Simulation summary

crystal	case	theory	remark	highest occupied state relative to that of the polar Pca2_1 film (anion alignment) [eV]	conduction-band offset relative to the polar Pca21 film (anion-aligned) [eV]
Hf0.5Zr0.5O2 (Pbcn, SG 60)	coherent with the (001) plane of the polar phase at -3% biaxial strain, in its own most stable orientation, one SQS supercell (Hf16Zr16O64)	HSE06 on r2SCAN+rVV10 geometries	not checked against measurements	-0.46	0.19